Computed values

| Formula | Symmetry | Functional | Remark | Maximum zone-center phonon frequency (no LO-TO splitting) [cm-1] |
|---|---|---|---|---|
| Mn3Mo | Immm | PBEsol | without LO-TO splitting | 295 |